Computed values

Formula; Symmetry; Theory; Number of 4d electrons per silver atom in filled states; Occupied Ag 4d band centre relative to the VBM [eV]; Number of 4p electrons per bromine atom in filled states; Occupied Br 4p band centre relative to the VBM [eV]
Ag3LiBr4; I-42m; r²SCAN+rVV10; 9.9; -2.18; 5.6; -2.66